Computed values

Ga3Be7Pt8Co2 (space group Pmmm, no. 47) | GGA-PBEsol | mean linear thermal expansion coefficient at 300 K (full QHA, PBEsol): 10.7 10⁻⁶/K | fraction of the positive contribution to thermal expansion canceled by modes with negative Grüneisen parameters at 300 K (PBEsol): 1 % | minimum principal thermal expansion coefficient at 300 K (PBEsol): 5.4 10⁻⁶/K | CLTE along the direction of greatest expansion (PBEsol, 300 K): 18.6 10⁻⁶/K
Al4Mn3WSi4 (space group P4/nmm, no. 129) | GGA-PBEsol | mean linear thermal expansion coefficient at 300 K (full QHA, PBEsol): 8.6 10⁻⁶/K | fraction of the positive contribution to thermal expansion canceled by modes with negative Grüneisen parameters at 300 K (PBEsol): 0.00 %